In-Ga-O in the amorphous phase (In:Ga at. ratio 2:1), O atom (bonded to 3 In and 1 Ga; 3.09 Å from the defect) at an O vacancy (charge 0; the missing O was bonded to 2 In and 1 Ga; nearest metals In at 1.6 Å, Ga at 1.7 Å, In at 2.6 Å, In at 3.3 Å and In at 3.6 Å) by LAK on r2SCAN geometries (remark: such values missed their lab check; a learned potential made the glass; the sign means little, as η is near 1) => ¹⁷O quadrupole coupling C_Q (eQV_zz/h) 2.13 MHz
amorphous Ga-Zn oxide (Ga:Zn = 1:1), O atom (bonded to 2 Ga and 1 Zn; 2.84 Å from the defect) at interstitial H (charge -1; as a hydroxyl; nearest metals Ga at 2.4 Å, Zn at 2.5 Å, Zn at 2.5 Å, Ga at 2.8 Å and Ga at 3.0 Å) by LAK on r2SCAN geometries (remark: such values missed their lab check; a learned potential made the glass; metals trap two of the electrons) => ¹⁷O quadrupole coupling C_Q (eQV_zz/h) 4.66 MHz
amorphous Ga-Zn oxide (Ga:Zn = 5:1), O atom (bonded to 2 Ga; 1.55 Å from the defect) at interstitial H (charge -1; as a hydroxyl; nearest metals Ga at 2.4 Å, Ga at 2.5 Å, Ga at 2.6 Å, Ga at 2.6 Å and Ga at 2.9 Å) by LAK on r2SCAN geometries (remark: such values missed their lab check; a learned potential made the glass; metals trap two of the electrons; includes a lasting rearrangement of the glass) => ¹⁷O quadrupole coupling C_Q (eQV_zz/h) -4.33 MHz